In4PbBaO8 in P2/m | GGA-PBEsol | ΔE_mix vs. R-3m PbIn2O4 and R-3m BaIn2O4 -8.302 meV atom⁻¹